Calculated properties

formula	system	method	remark	surface segregation energy of an interstitial solute from bulk CuAl<sub>2</sub> onto the TiN fracture surface (< 0 when bound) [eV]
interstitial H at the coincidence interface of Al-terminated θ-CuAl2(001) with TiN(001)	1 solute per 0.72 nm², 1:4 surface unit cell match, twist angle 0°, TiN strain 0.3% and 0.3%	r²SCAN	not checked against measurements; an idealized interface, with no sites tried inside the TiN	-0.20